Computed values

Calculations on CH3COOH on the clean Au(111) surface (molecular adsorbate, areal density 0.86 nm⁻²) with r2SCAN+rVV10 (remark: the real surface's reconstruction is left out) yield a minimum O-Au distance between adsorbate O and surface Au of 2.52 angstrom, a maximum adsorption-induced C–O bond length change of -0.026 angstrom, a maximum adsorption-induced O–H bond length change of 0.015 angstrom and a largest Δr(C–C) upon adsorption of -0.001 angstrom.